First-principles data

ωB97M-V//ωB97X-D3(BJ) run on gaseous AuMe3(PMe3), name: trimethyl(trimethylphosphine)gold (remark: not checked against measurements; the ion is at best metastable) finished: VDE of the anion (dissociated into weakly bound fragments) = 1.86 eV
PBE0-D3(BJ)//ωB97X-D3(BJ) run on gaseous ZrCl(OMe)3, name: chlorotrimethoxozirconium (remark: not checked against measurements; the ion is at best metastable) finished: first VDE of the corresponding monoanion = 1.43 eV
PBE0-D3(BJ)//ωB97X-D3(BJ) run on gaseous Mo(CO)(NO), name: carbonyl(nitrosyl)molybdenum (remark: not checked against measurements; the double hybrid and the other functionals disagree; not a one-electron transition, so may not be a spectrum's first strong band) finished: first VDE of the corresponding monoanion = 1.24 eV
r²SCAN-D4//ωB97X-D3(BJ) run on gaseous ZnEt2(NCMe), name: (acetonitrile)diethylzinc (remark: not checked against measurements; the ion is at best metastable) finished: first VDE of the corresponding monoanion = 1.52 eV
B2GP-PLYP-D3(BJ)//ωB97X-D3(BJ) run on gaseous ScH, name: scandium monohydride (remark: not checked against measurements) finished: first VDE of the corresponding monoanion = 0.78 eV
B2GP-PLYP-D3(BJ)//ωB97X-D3(BJ) run on gaseous NiS, name: nickel monosulfide (remark: not checked against measurements; the double hybrid and the other functionals disagree; a ground state's spin is unsure; spin-contaminated; an electronic state is unsure; not a one-electron transition, so may not be a spectrum's first strong band) finished: first VDE of the corresponding monoanion = 1.03 eV
r²SCAN-D4//ωB97X-D3(BJ) run on gaseous CHFClBr, name: bromochlorofluoromethane (remark: not checked against measurements; not a one-electron transition, so may not be a spectrum's first strong band) finished: VDE of the anion (dissociated into weakly bound fragments) = 3.50 eV
r²SCAN-D4//ωB97X-D3(BJ) run on gaseous RuH2F, name: fluorodihydridoruthenium (remark: not checked against measurements) finished: first VDE of the corresponding monoanion = 1.94 eV
ωB97M-V//ωB97X-D3(BJ) run on gaseous Fe(CO)4(PH3), name: tetracarbonyl(phosphine)iron (remark: not checked against measurements) finished: VDE of the anion (dissociated into weakly bound fragments) = 2.74 eV
r²SCAN-D4//ωB97X-D3(BJ) run on gaseous AlH(OH2), name: aquahydridoaluminium (remark: not checked against measurements) finished: VDE of the anion (dissociated into weakly bound fragments) = 0.84 eV
CCSD(T)//ωB97X-D3(BJ) run on gaseous VS2, name: vanadium disulfide (remark: not checked against measurements; not a one-electron transition, so may not be a spectrum's first strong band) finished: first VDE of the corresponding monoanion = 2.91 eV
CCSD(T)//ωB97X-D3(BJ) run on gaseous BMe2(AsH3), name: (arsine)dimethylboron (remark: not checked against measurements) finished: anion VDE (rearranged anion structure) = 3.23 eV
r²SCAN-D4//ωB97X-D3(BJ) run on gaseous WCl(NH2), name: amidochlorotungsten (remark: not checked against measurements) finished: first VDE of the corresponding monoanion = 0.99 eV
ωB97M-V//ωB97X-D3(BJ) run on gaseous NOI, name: iodooxonitrogen (remark: not checked against measurements; spin-contaminated; not a one-electron transition, so may not be a spectrum's first strong band) finished: VDE of the anion (dissociated into weakly bound fragments) = 2.91 eV
ωB97M-V//ωB97X-D3(BJ) run on gaseous GeH2(AsH3), name: (arsine)dihydridogermanium (remark: not checked against measurements; spin-contaminated) finished: anion VDE (rearranged anion structure) = 1.98 eV
r²SCAN-D4//ωB97X-D3(BJ) run on gaseous InMe3(thf), name: trimethyl(tetrahydrofuran)indium (remark: not checked against measurements; the ion is at best metastable) finished: VDE of the anion (dissociated into weakly bound fragments) = 1.19 eV
CCSD(T)//ωB97X-D3(BJ) run on gaseous ZnEtF, name: ethylfluorozinc (remark: not checked against measurements; the ion is at best metastable) finished: first VDE of the corresponding monoanion = 0.91 eV
PBE0-D3(BJ)//ωB97X-D3(BJ) run on gaseous TaS, name: tantalum monosulfide (remark: not checked against measurements; includes a large, rough spin-orbit shift) finished: first VDE of the corresponding monoanion = 1.36 eV
B2GP-PLYP-D3(BJ)//ωB97X-D3(BJ) run on gaseous InH3(NHMe2), name: (dimethylamine)trihydridoindium (remark: not checked against measurements; the ion is at best metastable) finished: VDE of the anion (dissociated into weakly bound fragments) = 1.39 eV
CCSD(T)//ωB97X-D3(BJ) run on gaseous HfCl2, name: hafnium dichloride (remark: not checked against measurements) finished: first VDE of the corresponding monoanion = 1.47 eV
CCSD(T)//ωB97X-D3(BJ) run on gaseous TiF3(OH), name: trifluoro(hydroxo)titanium (remark: not checked against measurements; a large triples correction) finished: first VDE of the corresponding monoanion = 2.21 eV
CCSD(T)//ωB97X-D3(BJ) run on gaseous WF(OH), name: fluoro(hydroxo)tungsten (remark: not checked against measurements) finished: first VDE of the corresponding monoanion = 1.26 eV
B2GP-PLYP-D3(BJ)//ωB97X-D3(BJ) run on gaseous SiFCl3, name: trichlorofluorosilane (remark: not checked against measurements) finished: first VDE of the corresponding monoanion = 2.78 eV
PBE0-D3(BJ)//ωB97X-D3(BJ) run on gaseous SiF4(NHMe2), name: (dimethylamine)tetrafluorosilicon (remark: not checked against measurements; the ion is at best metastable) finished: VDE of the anion (dissociated into weakly bound fragments) = 2.73 eV
B2GP-PLYP-D3(BJ)//ωB97X-D3(BJ) run on gaseous Co(CO)(NO)(OH2), name: aqua(carbonyl)(nitrosyl)cobalt (remark: not checked against measurements; an electronic state is unsure; not a one-electron transition, so may not be a spectrum's first strong band) finished: VDE of the anion (dissociated into weakly bound fragments) = 2.05 eV
CCSD(T)//ωB97X-D3(BJ) run on gaseous Co(NO), name: nitrosylcobalt (remark: not checked against measurements; not a one-electron transition, so may not be a spectrum's first strong band) finished: first VDE of the corresponding monoanion = 1.62 eV
r²SCAN-D4//ωB97X-D3(BJ) run on gaseous Rh(MeCp)(CO), name: carbonyl(methylcyclopentadienyl)rhodium (remark: not checked against measurements; lacks the spin-orbit correction) finished: first VDE of the corresponding monoanion = 1.74 eV
PBE0-D3(BJ)//ωB97X-D3(BJ) run on gaseous CoF2(NH2), name: amidodifluorocobalt (remark: not checked against measurements; a structure keeps a stray imaginary mode; not a one-electron transition, so may not be a spectrum's first strong band) finished: first VDE of the corresponding monoanion = 3.17 eV
ωB97M-V//ωB97X-D3(BJ) run on gaseous Ta(NtBu)(NEt2), name: (tert-butylimido)(diethylamido)tantalum (remark: not checked against measurements; spin-contaminated) finished: first VDE of the corresponding monoanion = 1.00 eV
B2GP-PLYP-D3(BJ)//ωB97X-D3(BJ) run on gaseous Rh(hfac), name: (hexafluoroacetylacetonato)rhodium (remark: not checked against measurements) finished: first VDE of the corresponding monoanion = 1.63 eV
CCSD(T)//ωB97X-D3(BJ) run on gaseous HfCl(NH2), name: amidochlorohafnium (remark: not checked against measurements) finished: first VDE of the corresponding monoanion = 0.81 eV
PBE0-D3(BJ)//ωB97X-D3(BJ) run on gaseous PH(NH2), name: amidohydridophosphorus (remark: not checked against measurements) finished: first VDE of the corresponding monoanion = 0.88 eV